Simulation summary

Crystal, Space group, Functional, Remark, ω_max(Γ) [cm⁻¹]
CsLi2BiBr6, R-3, PET-OMat-S+D3(BJ) (machine-learned potential), without LO-TO splitting, 254
triclinic Bi4Sb2S2Te7, "P1, #1", PET-OMat-S+D3(BJ) (machine-learned potential), without LO-TO splitting, 219
orthorhombic rubidium silver chloride RbAg2Cl3, "Immm, #71", MACE-MPA-0+D3(BJ) (machine-learned potential), without LO-TO splitting, 216
hexagonal intermetallic CaZnIn, "P-62m, #189", MACE-MPA-0 (machine-learned potential), without LO-TO splitting, 183
monoclinic Ti3VC2N2, "Cm, #8", GGA-PBEsol, without LO-TO splitting, 713
Zr6ZnSb2, P-62m, MACE-MPA-0 (machine-learned potential), without LO-TO splitting, 187
tetragonal intermetallic Fe4Co3, "I4/mmm, #139", EAM (force field), without LO-TO splitting, 285
monoclinic intermetallic Pd8Cu2In, "C2/m, #12", GGA-PBEsol, without LO-TO splitting, 216
LiYPo2, R-3m, GGA-PBEsol, without LO-TO splitting, 213
trigonal Al2BP2As, "P3m1, #156", GGA-PBEsol, without LO-TO splitting, 694
tetragonal calcium hafnium vanadium oxide CaHfV2O8, "I-4m2, #119", GGA-PBEsol, without LO-TO splitting, 909
rhombohedral cadmium zinc selenide Cd4ZnSe5, "R3m, #160", PET-OMat-S (machine-learned potential), without LO-TO splitting, 209
monoclinic Sr2N2F, "C2/c, #15", PET-MAD-S 1.6 (machine-learned potential), without LO-TO splitting, 1195
orthorhombic MgLa3Pt2AuIn2, "Amm2, #38", GGA-PBEsol, without LO-TO splitting, 247
Zr4FeCu3, P4/mmm, PET-OMat-S (machine-learned potential), without LO-TO splitting, 206
tetragonal intermetallic V5RuFe4, "P4/mmm, #123", r2SCAN meta-GGA, doubtful; without LO-TO splitting, 297
monoclinic Bi2Sb4Se3Te6, "Cm, #8", PET-MAD-S 1.6+D3(BJ) (machine-learned potential), without LO-TO splitting, 177
SrAl2Te4, P4/nbm, PET-OMat-S (machine-learned potential), without LO-TO splitting, 353
tetragonal tantalum molybdenum oxide TaMoO4, "I41md, #109", PET-OMat-S (machine-learned potential), doubtful: it relaxed to a cell whose proportions differ from the given one's by over 8%; without LO-TO splitting, 797
monoclinic GaAlSSe2, "Cc, #9", PET-OMAD-S (machine-learned potential), without LO-TO splitting, 467
Nb8Ir, Fmmm, GGA-PBEsol, without LO-TO splitting, 230
tetragonal calcium lanthanum telluride CaLa4Te5, "I4/mmm, #139", PET-MAD-S 1.6 (machine-learned potential), without LO-TO splitting, 170
tetragonal La3GeN, "P4/mbm, #127", PET-OMat-S (machine-learned potential), without LO-TO splitting, 365
tetragonal intermetallic RhNi3Al4, "P4/mmm, #123", PET-OMat-S (machine-learned potential), without LO-TO splitting, 374